Calculations on Li1 Rb1 S2 Zn1 [C2/c] with r2SCAN yield a frequency of the lowest Γ-point optical mode (negative values denote imaginary frequencies) of 40.47 cm^-1, a mean clamped-ion dielectric constant of 4.011 and a long-wavelength refractive index n∞ averaged over polarisation directions of 2.003.
Calculations on O8 Pd1 Pt1 Ru2 [Immm] with OFR2 yield a ΔHf of -0.9 eV atom⁻¹.
With MN15, we obtain for ordered BaSe0.8Te0.2 [Immm] (at the lattice parameters of Pb5Se4Te) a calculated min. direct gap of 2.929 eV.
With HSE06, we obtain for Cd4 S5 Sn1 [I4/mmm] a volume per atom of 21 Å^3/atom.